Calculated properties

* an extra W atom in hydrogenated amorphous silicon nitride (SiN:H) with 20% H, mean over cells' lowest sites: HSE06 on r2SCAN geometries (remark: not checked against measurements; the glass is a bond-switching model; the guest binds to a flaw of the glass in some cells) trap level E_t − E_v (4+/2+) 0.63 eV
* cubic Y₂O₃ [Ia3̄, No. 206], Ca_Y, charge 0, spin 1/2, on the Y site with 6 O at a mean 2.28 Å, about C1 symmetry, nucleus: Y with 6 O at 2.22 to 2.31 Å, 2.3 Å from the atom with the most spin: HSE06 hybrid DFT (remark: a lower, rearranged state exists; the isotropic part lacks core polarization) A_iso(⁸⁹Y) 7.51 MHz, anisotropic ⁸⁹Y hyperfine parameter b (A∥ = a + 2b) -0.28 MHz